Computed values

At the r²SCAN level, NaSrGeNbO6 in F-43m shows a volume of 11.5 Å³ per atom. According to GGA-PBEsol, BaLa$_2$Fe intermetallic in R$\bar{3}$m, rhombohedral has a volume of 34.0 Å³ per atom. At the MACE-MPA-0 (machine-learned potential) level, Ni$_2$Cu$_4$In$_7$Sn intermetallic in Pm, monoclinic shows a volume of 20.1 Å³ per atom. At the r²SCAN level, Ta5Mn4Ni in P4/mmm (+3% biaxial strain in the (001) plane) shows a volume of 14.7 Å³ per atom.